Q: What does optB88-vdW//rev-vdW-DF2 give for atomic nitrogen on Rh(111) at a preadsorbed hfac coverage of 1.3 nm⁻² (1.57 nm² cell, hfac: hexafluoroacetylacetonate) (remark: the same calculation in rev-vdW-DF2 missed its lab check on clean surfaces; the clean surface's cell may differ in width)?
A: The change in adsorption energy relative to the clean surface (positive = weaker binding) is 0.03 eV.

Task: estimate the rev-vdW-DF2 result for cyclo-CCHCHCHCHCH–Mo adsorbed on Mo(321) with 7.2 C per nm² preadsorbed (1.11 nm² surface supercell) (remark: this method missed its lab check on clean surfaces; the surface itself rearranges; the layer rearranges into a higher form than its reference, and a lower one may exist; an adsorbate's ring lies on the surface, and has nearly left its metal).
Answer: change in adsorption energy relative to the clean surface (positive = weaker binding) -0.63 eV

Task: estimate the RPBE//rev-vdW-DF2 result for adsorbed O atom on O-precovered Ir(211), precoverage 5.5 × 10¹⁴ cm⁻² (1.82 nm² surface supercell) (remark: the same calculation in rev-vdW-DF2 missed its lab check on clean surfaces; the search may have missed a lower arrangement of the layer; the clean surface's cell may differ in width).
Answer: change in adsorption energy relative to the clean surface (positive = weaker binding) 1.03 eV

Task: estimate the RPBE//rev-vdW-DF2 result for Si2H6* on Si-terminated C54-TiSi2(111) with 10.3 preadsorbed CH3* per nm² (1.36 nm² surface supercell) (remark: the same calculation in rev-vdW-DF2 missed its lab check on clean surfaces; the surface itself rearranges; the layer rearranges into a lower form than its reference; an adsorbed state may be short-lived; the layer has a lower arrangement that the search missed; may include a further rebuilding of the surface; it binds differently on the clean surface).
Answer: change in adsorption energy relative to the clean surface (positive = weaker binding) -0.04 eV

Task: estimate the rev-vdW-DF2 result for SiHCl3 adsorbed on (100)-oriented CoSi with Co/Si termination after predeposition of 13.7 Si atoms/nm² (1.17 nm² surface supercell) (remark: this method missed its lab check on clean surfaces; a pose with a barely broken bond is lower; an adsorbed state may be short-lived; it may split as it lands; it binds differently on the clean surface).
Answer: change in adsorption energy relative to the clean surface (positive = weaker binding) 0.75 eV

Task: estimate the optB88-vdW//rev-vdW-DF2 result for Al(CH3)2/Cl-covered γ-TiAl(110) (Al-terminated, 8.8 Cl/nm²) (1.37 nm² surface supercell) (remark: the same calculation in rev-vdW-DF2 missed its lab check on clean surfaces; the surface itself rearranges; the layer rearranges into a lower form than its reference; an adsorbed state may be short-lived; the search may have missed a lower arrangement of the layer; may include a further rebuilding of the surface; the layer is metastable; it binds differently on the clean surface).
Answer: change in adsorption energy relative to the clean surface (positive = weaker binding) -0.04 eV

Task: estimate the optB88-vdW//rev-vdW-DF2 result for adsorbed Si atom on Si-precovered Ru(0001), precoverage 12.6 × 10¹⁴ cm⁻² (1.59 nm² surface supercell) (remark: the same calculation in rev-vdW-DF2 missed its lab check on clean surfaces; the layer has a lower arrangement that the search missed; the search may have missed a lower arrangement of the layer; the clean surface's cell may differ in width).
Answer: change in adsorption energy relative to the clean surface (positive = weaker binding) 0.46 eV

Q: What does optB88-vdW//rev-vdW-DF2 give for AlH(CH3)2 adsorbed on F-precovered (13.0 nm⁻²) Al-terminated RuAl(100) (1.07 nm² surface supercell) (remark: the same calculation in rev-vdW-DF2 missed its lab check on clean surfaces; the surface itself rearranges; it binds differently on the clean surface)?
A: The change in adsorption energy relative to the clean surface (positive = weaker binding) is 0.17 eV.